DFT results

1. tetragonal SnGeSi$_{2}$ [I$\bar{4}$2d]: DFT-r2SCAN average LO phonon energy 26 meV